CH3PCl3 (P1) | r2SCAN+D4 | density 1.54 g/cm3 | energy above the lowest-energy combination of other phases 27 meV per atom
C1 N1 Ta1 Ti1 (R-3m) | r2SCAN meta-GGA | density 10.16 g/cm3 | energy above the lowest-energy combination of other phases 106 meV per atom | atomization energy per atom 7.47 eV/atom | total DOS at the Fermi energy 0.33 per eV per atom
Li1 Te2 Ti1 (P-3m1) | r2SCAN meta-GGA | density 5.38 g/cm3 | energy above the lowest-energy combination of other phases 0 meV per atom | atomization energy per atom 3.68 eV/atom | total DOS at the Fermi energy 0.30 per eV per atom
Co1 Cs1 O2 (P2_1) | r2SCAN+U | density 5.15 g/cm3 | energy above the lowest-energy combination of other phases 22 meV per atom
Al6 Ru1 (Cmcm) | DFT (PBE) | density 3.93 g/cm3 | energy above the lowest-energy combination of other phases -1 meV per atom | atomization energy per atom 4.23 eV/atom | total DOS at the Fermi energy 0.29 per eV per atom
Mg1 P2 Zn2 (P-3m1) | r2SCAN meta-GGA | density 4.17 g/cm3 | energy above the lowest-energy combination of other phases -28 meV per atom | atomization energy per atom 2.77 eV/atom
Ba2 Gd5 H12 (I4/mmm) | r2SCAN meta-GGA | density 5.95 g/cm3 | energy above the lowest-energy combination of other phases 33 meV per atom | atomization energy per atom 3.40 eV/atom | total DOS at the Fermi energy 0.28 per eV per atom
Cl5 Tl2 V1 (P4/mmm) | r2SCAN+U | density 4.53 g/cm3 | energy above the lowest-energy combination of other phases 1 meV per atom
F6 Rb1 Sb1 (Fm-3m) | r2SCAN meta-GGA | density 2.58 g/cm3 | energy above the lowest-energy combination of other phases 32 meV per atom | atomization energy per atom 3.83 eV/atom
Ba1 Ni2 O8 P2 (R-3) | r2SCAN+U | density 4.73 g/cm3 | energy above the lowest-energy combination of other phases -53 meV per atom
rhombohedral LaFeO3 (R-3c) | r2SCAN meta-GGA | density 6.67 g/cm3 | energy above the lowest-energy combination of other phases 6 meV per atom | atomization energy per atom 6.21 eV/atom [measured: LaFeO3 (perovskite, Pnma): density = 6.631 g/cm³ (from unit-cell volume)]
H1 N1 Zr1 (F-43m) | r2SCAN meta-GGA | density 5.62 g/cm3 | energy above the lowest-energy combination of other phases -4 meV per atom | atomization energy per atom 5.57 eV/atom
B2 Co1 Ir1 Y1 (F222) | DFT (PBE) | density 8.93 g/cm3 | atomization energy per atom 6.43 eV/atom | total DOS at the Fermi energy 0.47 per eV per atom
As1 Ca1 Fe1 O5 (C2/c) | r2SCAN meta-GGA | density 4.31 g/cm3 | energy above the lowest-energy combination of other phases 16 meV per atom | atomization energy per atom 5.05 eV/atom
Mg3 Sc1 (Pm-3m) | DFT-LDA | density 2.27 g/cm3 | total DOS at the Fermi energy 0.93 per eV per atom
Sr2GdTaO6 (P21/c) | r2SCAN meta-GGA | density 7.06 g/cm3 | energy above the lowest-energy combination of other phases -31 meV per atom | atomization energy per atom 6.68 eV/atom
Cs2RbHfF7 (P4/mbm) | r2SCAN meta-GGA | density 4.78 g/cm3 | energy above the lowest-energy combination of other phases 36 meV per atom | atomization energy per atom 4.86 eV/atom
B1 C1 Mo1 Nb1 (Cmcm) | DFT (PBE) | density 8.07 g/cm3 | energy above the lowest-energy combination of other phases -42 meV per atom | atomization energy per atom 7.44 eV/atom | total DOS at the Fermi energy 0.31 per eV per atom
Mg1 O4 Sc1 V1 (Imma) | r2SCAN meta-GGA | density 3.90 g/cm3 | atomization energy per atom 6.25 eV/atom
Ag1 K1 S1 (Cmcm) | DFT (PBE) | density 3.50 g/cm3 | energy above the lowest-energy combination of other phases 38 meV per atom | atomization energy per atom 2.84 eV/atom
N2 Sr1 (I4/mmm) | r2SCAN meta-GGA | density 4.15 g/cm3 | energy above the lowest-energy combination of other phases -185 meV per atom | atomization energy per atom 4.44 eV/atom
Ag1 Co1 S4 Ti1 (Imma) | r2SCAN meta-GGA | density 4.49 g/cm3 | energy above the lowest-energy combination of other phases 69 meV per atom | atomization energy per atom 4.25 eV/atom
Rb3OCl (Pnma) | DFT (PBE) | density 3.12 g/cm3 | energy above the lowest-energy combination of other phases 13 meV per atom | atomization energy per atom 2.71 eV/atom
Br1 Co2 Na5 S4 (I4mm) | r2SCAN meta-GGA | density 2.86 g/cm3 | energy above the lowest-energy combination of other phases -4 meV per atom | atomization energy per atom 3.46 eV/atom
Co1 K2 O3 (Cmcm) | r2SCAN meta-GGA | density 2.86 g/cm3 | energy above the lowest-energy combination of other phases 31 meV per atom | atomization energy per atom 3.96 eV/atom
B4 Fe2 Nd3 Ni9 (P6/mmm) | r2SCAN meta-GGA | density 8.25 g/cm3 | total DOS at the Fermi energy 0.476 per eV per atom
Cr1 O2 Sr1 (Amm2) | r2SCAN+U | density 4.98 g/cm3
Be1 Ca1 Si1 (I4_1md) | r2SCAN meta-GGA | density 2.28 g/cm3 | energy above the lowest-energy combination of other phases 94 meV per atom | atomization energy per atom 3.84 eV/atom | total DOS at the Fermi energy 0.33 per eV per atom
F6 K1 Mn1 Rb1 (F-43m) | r2SCAN+U | density 3.39 g/cm3 | energy above the lowest-energy combination of other phases 7 meV per atom
marcasite-type RuN2 | DFT (PBE) | density 7.85 g/cm3 | energy above the lowest-energy combination of other phases 377 meV per atom | atomization energy per atom 5.40 eV/atom | total DOS at the Fermi energy 0.38 per eV per atom
Li1 O5 V2 (Pmn2_1) | r2SCAN+U | density 3.32 g/cm3 | energy above the lowest-energy combination of other phases 52 meV per atom
Ir3 Mn1 Os1 (Cm) | r2SCAN meta-GGA | density 19.55 g/cm3 | energy above the lowest-energy combination of other phases 78 meV per atom | atomization energy per atom 6.67 eV/atom | total DOS at the Fermi energy 0.78 per eV per atom